Computed values

formula, symmetry, method, result
BaAg₂SiTe₂S₂, "Fmm2, no. 42", r²SCAN+rVV10, E_hull 82 meV atom⁻¹; E_coh 3.88 eV/atom; mass density 5.40 g/cm^3; formation energy with SOC -0.807 eV/atom
ScSnTaO₆, "P4₂nm, no. 102", r²SCAN shifted to the HSE06 gap, "direct absorption onset at α = 1 μm⁻¹ 5.05 eV; calculated absorption onset energy minus bandgap 0.83 eV; direct absorption onset at α = 10 μm⁻¹ 5.70 eV; linear absorption coefficient (direct transitions, 589 nm) 0.00 per μm; ideal solar conversion efficiency of a 0.5 micron thick PV cell without phonon-assisted absorption 0.0 %"